Simulation summary

DD-RSH-CAM run on zinc blende CdTe, Li_Cd defect (remark: further charges may be stable) finished: transition level above valence band (+1/-1) = 0.13 eV, transition level below conduction band (+1/-1) = 1.84 eV
HSE run on ZnCN₂ in I4̄2d, #122, v_N defect finished: transition level above valence band (+1/0) = 3.31 eV, transition level below conduction band (+1/0) = 1.61 eV, transition level above valence band (0/-1) = 3.40 eV, transition level below conduction band (0/-1) = 1.52 eV
HSE run on hexagonal GaN, As_N–B_Ga complex (remark: As_N–B_Ga(+4) may not be converged) finished: transition level above valence band (+4/+2) = 0.23 eV, transition level below conduction band (+4/+2) = 2.97 eV
r2SCAN with HSE06 band edges run on ordered Hf₀.₇₅Zr₀.₂₅O₂ in P1̄, #2, Hfᵢ defect finished: transition level above valence band (+1/0) = 4.37 eV, transition level below conduction band (+1/0) = 1.14 eV, transition level above valence band (0/-1) = 5.01 eV, transition level below conduction band (0/-1) = 0.50 eV, transition level above valence band (-1/-2) = 5.10 eV, transition level below conduction band (-1/-2) = 0.41 eV
HSE run on Bi₂La₄S₉ in Pnma, #62, Zr_La defect, direct coordinates 0.05 0.25 0.24, Wyckoff symbol 4c finished: transition level above valence band (+1/-1) = 1.48 eV, transition level below conduction band (+1/-1) = 0.22 eV
r2SCAN with HSE06 band edges run on NdGa₃B₄O₁₂ in R32, #155, v_Nd defect (remark: further charges may be stable; 4f levels left out) finished: transition level above valence band (-2/-3) = 2.15 eV, transition level below conduction band (-2/-3) = 4.50 eV
HSE run on wolframite-type TaScO₄, Sc_Ta defect (remark: further charges may be stable) finished: transition level above valence band (+3/+2) = 0.48 eV, transition level below conduction band (+3/+2) = 5.34 eV, transition level above valence band (+2/0) = 1.09 eV, transition level below conduction band (+2/0) = 4.73 eV, transition level above valence band (0/-1) = 1.23 eV, transition level below conduction band (0/-1) = 4.59 eV
HSE run on Ag2MgSiS4 in I-4, Si vacancy (remark: further charges may be stable) finished: transition level above valence band (+2/+1) = 0.90 eV, transition level below conduction band (+2/+1) = 2.03 eV, transition level above valence band (+1/0) = 0.91 eV, transition level below conduction band (+1/0) = 2.02 eV, transition level above valence band (0/-2) = 1.22 eV, transition level below conduction band (0/-2) = 1.71 eV
r2SCAN with HSE06 band edges run on ordered AgTe₀.₅S₁.₅ in Cc, #9, P_S defect, crystallographic site 4a located at 0.28, 0.13, 0.64 finished: transition level above valence band (+2/+1) = 0.28 eV, transition level below conduction band (+2/+1) = 1.99 eV, transition level above valence band (+1/-1) = 0.78 eV, transition level below conduction band (+1/-1) = 1.49 eV
DD-RSH-CAM run on 4H-SiC, Mo_C defect, 2b position, fractional coordinates 1/3, 2/3, 0.44 (remark: further charges may be stable) finished: transition level above valence band (+3/+2) = 0.57 eV, transition level below conduction band (+3/+2) = 2.78 eV, transition level above valence band (+2/+1) = 1.38 eV, transition level below conduction band (+2/+1) = 1.98 eV, transition level above valence band (+1/0) = 1.87 eV, transition level below conduction band (+1/0) = 1.49 eV
r2SCAN with HSE06 band edges run on monoclinic HfO2 in P21/c, interstitial C (remark: further charges may be stable) finished: transition level above valence band (+4/+2) = 1.97 eV, transition level below conduction band (+4/+2) = 3.72 eV, transition level above valence band (+2/+1) = 3.30 eV, transition level below conduction band (+2/+1) = 2.39 eV, transition level below conduction band (+1/0) = 2.16 eV
HSE run on TlSbP₂S₆ in P2₁, #4, As_S defect, crystallographic site 2a located at 0.17, 0.41, 0.52 finished: transition level above valence band (-1/-3) = 2.37 eV, transition level below conduction band (-1/-3) = 0.26 eV
HSE run on bismite (Bi₂O₃), Pb_Bi defect, crystallographic site 4e, x/a = 0.02, y/b = 0.18, z/c = 0.36 finished: transition level above valence band (+1/-1) = 0.92 eV, transition level below conduction band (+1/-1) = 2.45 eV
PBE0 run on ordered Hf₀.₅Zr₀.₅O₂ in Pc, #7, Al_Zr–Y_Zr complex, ordered alloy phase finished: transition level above valence band (0/-2) = 1.84 eV
r2SCAN with HSE06 band edges run on ordered Cd₀.₂₅Zn₀.₇₅O in Pmn2₁, #31, v_Cd defect finished: transition level above valence band (-1/-2) = 1.21 eV, transition level below conduction band (-1/-2) = 0.77 eV
HSE run on α-Al₂O₃, C_Al–C_Al complex (remark: C_Al–C_Al(-4) may not be converged) finished: transition level above valence band (-2/-4) = 6.04 eV, transition level below conduction band (-2/-4) = 2.07 eV
r2SCAN+rVV10 with HSE06 band edges run on NbAu₃Te₄ in P4̄3m, #215, F_Te defect finished: transition level above valence band (+1/0) = 0.92 eV, transition level below conduction band (+1/0) = 0.65 eV, transition level above valence band (0/-1) = 1.10 eV, transition level below conduction band (0/-1) = 0.47 eV
HSE run on AgK₂As₃Se₆ in P2₁/c, #14, Ge_As defect, crystallographic site 4e, x/a = 0.39, y/b = 0.17, z/c = 0.51 finished: transition level above valence band (+1/0) = 0.41 eV, transition level below conduction band (+1/0) = 1.73 eV, transition level above valence band (0/-1) = 0.76 eV, transition level below conduction band (0/-1) = 1.38 eV
r2SCAN with HSE06 band edges run on AlGa₂N₃ in Imm2, #44, C_N defect, crystallographic site 4d, (x, y, z) = (0, 0.16, 0.76) finished: transition level above valence band (+1/0) = 0.60 eV, transition level below conduction band (+1/0) = 3.17 eV, transition level above valence band (0/-1) = 1.42 eV, transition level below conduction band (0/-1) = 2.35 eV
HSE run on LaV3O9 in P21/m, V on La's site finished: transition level above valence band (+2/+1) = 1.67 eV, transition level below conduction band (+2/+1) = 2.53 eV, transition level above valence band (+1/0) = 2.30 eV, transition level below conduction band (+1/0) = 1.90 eV, transition level above valence band (0/-1) = 2.40 eV, transition level below conduction band (0/-1) = 1.80 eV
r2SCAN with HSE06 band edges run on YAlTeO6 in P-31c, Te on Al's site (remark: further charges may be stable) finished: transition level above valence band (+3/+1) = 2.74 eV, transition level below conduction band (+3/+1) = 2.90 eV
r2SCAN+rVV10 with HSE06 band edges run on orthorhombic Sb2Se3 in Pnma, Se on Sb's site, site 4c at 0.03 0.25 0.17 (remark: further charges may be stable) finished: transition level above valence band (+1/-1) = 0.49 eV, transition level below conduction band (+1/-1) = 0.92 eV
HSE run on alpha-quartz SiO₂, S_O defect (remark: at or just beyond a band edge in HSE06) finished: transition level above valence band (0/-1) = 8.10 eV, transition level below conduction band (0/-1) = -0.31 eV
DD-RSH-CAM run on Sn₃CdCs₂Se₈ in P2₁2₁2₁, #19, Co_Sn defect, crystallographic site 4a located at 0.23, 0.43, 0.98 finished: transition level above valence band (0/-1) = 0.53 eV, transition level below conduction band (0/-1) = 2.08 eV, transition level above valence band (-1/-2) = 1.25 eV, transition level below conduction band (-1/-2) = 1.36 eV